Calculated properties

1. InGaAlN3 in P3m1, +2.4% uniaxial strain along [0001], other dimensions held: WC computed bandgap energy 0.62 eV
2. cuprite-type silver oxide: PW91 (remark: doubtful: so small a gap may close between the k-points) computed bandgap energy 0.05 eV [measured: band gap 1.4 eV (direct, approximate)]
3. HfSiO₄ (hafnium silicate) in P2: HSE06@PBE computed bandgap energy 6.48 eV [measured: HfSiO4 (amorphous): band gap 6.0 eV]
4. Cd₇HgS₈ in Cm, -1% biaxial strain in the (010) plane: GGA-PBEsol computed bandgap energy 0.85 eV
5. MgS₂Se₂Zn₃ in P3m1, at 8 GPa: WC computed bandgap energy 2.04 eV
6. TaNb3 in Fm-3m, -1% biaxial strain in the (001) plane: GGA-PBEsol computed bandgap energy 0.00 eV
7. H₈Li₃N₄Na in I4̄: r²SCAN computed bandgap energy 3.22 eV
8. Ga₃NPSb in Imm2: GGA-PBE computed bandgap energy 0.00 eV
9. Ta5Nb5Si6 in I-4, +2.4% biaxial strain in the (001) plane: GGA-PBE computed bandgap energy 0.00 eV
10. C₂NbSi in Ima2: SCAN computed bandgap energy 0.00 eV
11. Ge₃PdPt₃Si in Pm, +1.6% biaxial strain in the (010) plane, other dimensions held: GGA-PBEsol computed bandgap energy 0.00 eV
12. Mn3RhN in Pm-3m, at 6 GPa: GGA-PBE computed bandgap energy 0.00 eV
13. RbYOS in Pmm2: HSE06@PBE computed bandgap energy 2.44 eV
14. N₃TaVW in Amm2: TPSS computed bandgap energy 0.00 eV
15. C₅Ge₂Si₃ in P3m1, +3% biaxial strain in the (0001) plane: HSE06@PBE computed bandgap energy 2.75 eV
16. SiSn in P6₃mc, +1% biaxial strain in the (0001) plane, other dimensions held: HSE computed bandgap energy 0.55 eV